Simulation summary

one adsorbed Mo atom on an Os(0001) substrate was studied in r2SCAN+rVV10, where its nearest-neighbor Os distance at the lowest-energy site equals 2.40 Å, its vertical distance above the outermost atom of the clean surface, at the minimum-energy site equals 1.80 Å, its Bader charge in the most favourable adsorption site equals 0.56 e, its absolute Hirshfeld spin moment of the adatom at its most stable site equals 0.00 μB and its energy in the hcp hollow less that in the fcc hollow equals -0.477 eV.